Compound	Case	Method	Remark	Initial-state ΔBE(In 1s) vs. the In mean in the defect-free film [eV]	ΔEB(In 1s, initial state) with respect to the same site in the defect-free cell [eV]
a-InGaZnO4 cooled at a rate of 270 × 10¹² K/s	In atom (bonded to 5 O; 3.47 Å from the defect) at an O vacancy holding one H (charge +1; as H on metal; the missing O was bonded to 2 In and 2 Zn; nearest metals Zn at 2.0 Å, Zn at 2.0 Å, In at 2.1 Å, Zn at 3.2 Å and Ga at 3.3 Å)	DFT (r2SCAN)	not checked against measurements; a learned potential made the glass; includes a lasting rearrangement of the glass; without the cell's charged background, about 0.2 eV higher per unit of positive charge; with the core hole its sign may differ	0.11	0.06